First-principles data

With r²SCAN, we obtain for Ru_Ti in a-Ti$_{42}$Si$_{8}$N$_{50}$ (mean across local environments, one per site) (remark: not checked against measurements; a learned potential made the glass; some hops don't start from their lowest state; some hops differ from the host atom's; sites were chosen for an easy hop of the host's atom) an impurity–vacancy binding energy with a neighboring V_Ti (positive values mean attraction) of 0.05 eV.
Calculations on an O atom (bonded to 1 In, 1 Ga and 1 Zn; 3.02 Å from the defect) at interstitial H (charge -1; as H on metal; nearest metals In at 1.8 Å, In at 2.2 Å, Zn at 2.4 Å, Ga at 3.1 Å and Ga at 3.3 Å) in glassy InGaZnO$_{4}$ with HSE06 on r2SCAN geometries (remark: such values missed their lab check; a learned potential made the glass; usually not the lowest form at this charge; includes a lasting rearrangement of the glass) yield a ¹⁷O quadrupole coupling constant (C_Q) of 5.51 MHz.
Calculations on the reaction 3 Ni(iPr-amd)2(g) + AlCl3(g) + 3/2 H2(g) → Ni3Al(s) + 3 HiPr-amd(g) + 3 CH3CHCH2(g) + 3 CH3CCH(g) + 3 CH3CN(g) + 3 HCl(g) + 3 NH3(g) (HiPr-amd: N,N'-diisopropylacetamidine, iPr-amd: N,N'-diisopropylacetamidinate) with optB88-vdW//rev-vdW-DF2 (remark: this method missed its lab check, putting depositions too far uphill) yield a ΔE$_{rxn}$ (electronic) of 10.01 eV, a ΔG$_{rxn}$ (200 °C, each gas at 1 bar) of -1.44 eV, a ΔG$_{rxn}$ (300 °C, each gas at 1 bar) of -3.61 eV and a ΔG$_{rxn}$ (400 °C, each gas at 1 bar) of -5.77 eV.
With optB86b-vdW on r2SCAN geometries, we obtain for Re diffusion by exchange with a vacancy in Hf (P6$_{3}$/mmc) (occupying the Hf lattice site, associated with a missing Hf atom) (remark: not checked against measurements) an activation energy for migration within the (001) plane of 0.93 eV, an upper bound on the barrier to 3D long-range migration, E$_{m}$ of 1.05 eV, a highest transition-state energy among the impurity hops, referenced to the ground-state impurity–vacancy complex of 0.93 eV and an impurity–vacancy binding energy (positive if attractive) of 0.19 eV.
With rev-vdW-DF2, we obtain for CH$_{3}$CH$_{2}$I on acac-precovered Mo(110) (2.3 acac/nm²) (1.75 nm² cell, acac: acetylacetonate) (remark: this method missed its lab check on clean surfaces; the layer has a lower arrangement that the search missed) a binding energy to the surface (negative if bound) of -0.96 eV.
Calculations on single Cd atom on freestanding 1H-WSe$_{2}$ monolayer with two adjacent Se vacancies in the top Se layer (at the saddle point for penetration through the sheet) with r2SCAN+rVV10 yield an E$_{def}$ of the sheet of 5.78 eV.
With r²SCAN, we obtain for a Zn atom (bonded to 4 O; 2.57 Å from the defect) at interstitial H (charge +1; as a hydroxyl; nearest metals Zn at 2.3 Å, Zn at 2.3 Å, Zn at 2.6 Å, Zn at 2.6 Å and Zn at 2.7 Å) in amorphous ternary oxide containing indium and zinc in a mole ratio of 1 to 5 (remark: not checked against measurements; a learned potential made the glass; without the cell's charged background, about 0.2 eV higher per unit of positive charge; with the core hole its sign may differ) a ΔE$_{B}$(Zn 1s, initial state) with respect to the pristine-film Zn average of -0.01 eV and a Zn 1s binding energy shift in the initial-state approximation, relative to the same atom without the defect of 0.08 eV.
With HSE06 on r2SCAN geometries, we obtain for an O atom (bonded to 1 Ga and 3 Zn; 2.83 Å from the defect) at an O vacancy (charge 0; the missing O was bonded to 1 Ga and 3 Zn; nearest metals Zn at 1.2 Å, Ga at 1.4 Å, Zn at 3.0 Å, Zn at 3.2 Å and Ga at 3.2 Å) in amorphous oxide with a metal composition of In:Ga:Zn = 1:3:2 (remark: such values missed their lab check; a learned potential made the glass; includes a lasting rearrangement of the glass) a ¹⁷O quadrupole coupling constant (C_Q) of -2.68 MHz.
Calculations on the band of the symmetric stretch of H bonded to B and Ru (the lower in wavenumber of 2 such; one mode per cell) at the reacting site after the step BH3 → BH2* + H* on clean Ru(0001) surface (1.0 nm² surface cell) with GGA-PBEsol (remark: such values missed their lab check in r2SCAN+rVV10; the product may have lower forms) yield a ν̃_harm of 1795 1/cm.
Calculations on Mg$_{\mathrm{Al}}$-S$_{\mathrm{N}}$ in AlN (charge +1, spin 1/2, about Cs symmetry, nucleus: Al with 4 N at 1.86 to 1.96 Å, 1.96 Å from the atom with the most spin) with r2SCAN on HSE06 geometries yield a quadrupole coupling constant C$_{Q}$(²⁷Al) of 9.75 MHz and a Voronoi spin population of the atom of 0.001 electrons.
With r²SCAN, we obtain for an O atom (bonded to 2 Ga and 1 Zn; 2.94 Å from the defect) at interstitial H (charge -1; as H on metal; nearest metals Zn at 1.7 Å, Ga at 1.8 Å, In at 2.6 Å, Ga at 3.0 Å and Zn at 3.0 Å) in amorphous oxide with a metal composition of In:Ga:Zn = 2:1:3 (remark: such values missed their lab check; a learned potential made the glass; usually not the lowest form at this charge) a ¹⁷O quadrupole coupling constant (C_Q) of 5.55 MHz and an EFG tensor asymmetry of 0.44.
Calculations on Cu$_{\mathrm{Zn}}$-Zn$_{\mathrm{i}}$ in OZn (energetically preferred configuration in each charge state) with DD-r2SCAN (remark: not checked against measurements) yield a relaxation volume at charge +1, Fermi level at the top of the valence band of 15.4 Å3, a relaxation volume (charge state +1, electron reservoir at the CBM) of 17.9 Å3, a ∂E^f/∂ε$_{biax}$, (001) plane, tensile ε > 0, q = +1, E$_{F}$ = VBM of -131 meV/%, a strain derivative of the defect formation energy for uniaxial stress along [100] (tensile strain positive), charge state +1, E$_{F}$ at the VBM, minimum over defect orientations of -41 meV/% and a max. dE_f/dε over orientations (uniaxial stress ∥ [100], tensile ε > 0, q = +1, E$_{F}$ = E$_{VBM}$) of -25 meV/%.
Calculations on interstitial Pt in MgZn7Se8 (F-43m) (an ordered alloy) with r2SCAN with HSE06 band edges (remark: a lower state may be missing; such peaks were too low in GaN) yield a PL peak position for radiative electron capture by the +1 charge state of 1.57 eV.
Calculations on SiH3 adsorbed on Si(111), with one H on each top Si atom (coverage 0.87 per nm², reacted: SiH4 (with H from the surface, unbound)) with r2SCAN+rVV10 (remark: not checked against measurements; other products may be lower) yield an adsorption energy of the reacted state relative to the gas-phase molecule (negative if exothermic) of -0.67 eV.
Calculations on the reaction F(g) → F(surface) on initially bare W(100), after adsorbing 1.3 F per nm² (0.80 nm² cell) with RPBE//r2SCAN+rVV10 (remark: r2SCAN+rVV10 missed its lab check; r2SCAN+rVV10's magnetism here may be an artefact) yield an average reaction energy from zero to this coverage of -5.25 eV.
Calculations on Ca$_{\mathrm{Ga}}$-In$_{\mathrm{Ga}}$ in GaN (charge 0, spin 1/2, about C1 symmetry, nucleus: Ca with 4 N at 2.20 to 2.26 Å, part of the defect, 2.26 Å from the atom with the most spin) with r2SCAN on HSE06 geometries (remark: the isotropic part lacks core polarization) yield an A$_{iso}$(⁴³Ca) of -1.41 MHz and an anisotropic ⁴³Ca hyperfine constant b (A∥ = a + 2b) of -6.42 MHz.